With r2SCAN+rVV10, harmonic, we obtain for ordered AgIn₀.₅Ga₀.₅Se₂ (I-4) a r2SCAN frequency of the softest cell-doubling mode (imaginary shown as negative) of 20 cm^-1, a highest q = 0 phonon frequency from the analytic part of the r2SCAN dynamical matrix of 241 cm^-1, a lowest zone-center optical phonon frequency from r2SCAN (imaginary modes shown as negative) of 18 cm^-1, an average phonon frequency (r2SCAN) of 131 cm^-1, a zero-point energy (r2SCAN) of 24.4 meV atom⁻¹ and a r2SCAN first phonon gap ω_top/ω_bottom (no gap = 1) of 1.04.
With r2SCAN+rVV10, harmonic, we obtain for La₂PoI₂ (P-3m1) a r2SCAN frequency of the softest cell-doubling mode (imaginary shown as negative) of 12 cm^-1, a highest q = 0 phonon frequency from the analytic part of the r2SCAN dynamical matrix of 146 cm^-1, a lowest zone-center optical phonon frequency from r2SCAN (imaginary modes shown as negative) of 52 cm^-1, an average phonon frequency (r2SCAN) of 83 cm^-1, a zero-point energy (r2SCAN) of 15.5 meV atom⁻¹ and a r2SCAN first phonon gap ω_top/ω_bottom (no gap = 1) of 1.14.